Simulation summary

La9In4 (space group I4/m) | r2SCAN meta-GGA | enthalpy of formation: -0.44 eV/atom
wurtzite CoO | r2SCAN meta-GGA | enthalpy of formation: -1.11 eV/atom [observed: CoO (Fm-3m): formation enthalpy = -238.4 kJ/mol]